silicon diffusion via Si¹⁺-O-Si³⁺ at the -4.0% strained SiO$_{2}$/Si(110) interface (model C, across 29, Si-O-Si bond angle 144°) by PET-MAD (a learned potential) => E$_{form}$ vs. the atom in crystalline Si 3.45 eV, migration barrier height ΔE$_{m}$ 1.02 eV
phosphorus diffusion via Si⁰–Si²⁺–O at the -3.1% strained Si(111)/SiO$_{2}$ interface (model A, entry 60, d(Si–Si) = 2.39 Å, ∠Si–O–Si = 147°) by HSE06 => E$_{form}$ vs. the atom in crystalline Si 1.07 eV, final-state energy relative to the initial state of the hop 1.90 eV, migration barrier height ΔE$_{m}$ 1.90 eV